Compound  Method  Remark  Standard deviation over sites of the effective correlation energy U [eV]
nitrogen incorporated in place of oxygen in an amorphous oxide of In, Ga and Zn in the atomic ratio 10:1:1  HSE06  a learned potential made the glass; not checked against measurements, and a related check on crystals missed; a single hole may be bound too weakly  0.55
nitrogen incorporated in place of oxygen in an amorphous oxide of In, Ga and Zn in the atomic ratio 2:1:1  DD-PBE0  a learned potential made the glass; not checked against measurements, and a related check on crystals missed; a single hole may be bound too weakly  0.64
nitrogen incorporated in place of oxygen in an amorphous oxide of In, Ga and Zn in the atomic ratio 3:2:1  HSE06 (relaxed in HSE06)  a learned potential made the glass; not checked against measurements, and a related check on crystals missed  0.30
N on O's site in amorphous In-Ga oxide (In:Ga = 2:1)  r2SCAN  a learned potential made the glass; not checked against measurements, and a related check on crystals missed; a single hole may be bound too weakly  0.55
N_O defect in a-In-Zn-O (In/Zn = 1/1)  HSE06  a learned potential made the glass; not checked against measurements, and a related check on crystals missed; a single hole may be bound too weakly  0.53
N on O's site in amorphous In-Ga-Zn oxide (In:Ga:Zn = 1:1:4)  HISS  a learned potential made the glass; not checked against measurements, and a related check on crystals missed; a single hole may be bound too weakly  0.72
N_O defect in a-In-Zn-O (In/Zn = 2/1)  DD-PBE0  a learned potential made the glass; not checked against measurements, and a related check on crystals missed; a single hole may be bound too weakly  0.57
N_O defect in a-In-Zn-O (In/Zn = 1/3)  DD-PBE0  a learned potential made the glass; not checked against measurements, and a related check on crystals missed; a single hole may be bound too weakly  0.30
N on O's site in amorphous InGaZnO4 of low density (5.53 g/cm³)  HSE06  a learned potential made the glass; not checked against measurements, and a related check on crystals missed; a single hole may be bound too weakly  0.72
interstitial O in amorphous In-Zn oxide (In:Zn = 1:5)  HSE06 (relaxed in HSE06)  a learned potential made the glass; not checked against measurements, and a related check on crystals missed  0.27
nitrogen incorporated in place of oxygen in an amorphous oxide of In, Ga and Zn in the atomic ratio 4:2:3  HISS  a learned potential made the glass; not checked against measurements, and a related check on crystals missed; a single hole may be bound too weakly  0.64
N_O defect in a-Ga-Zn-O (Ga/Zn = 1/5)  HSE06 (relaxed in HSE06)  a learned potential made the glass; not checked against measurements, and a related check on crystals missed  0.52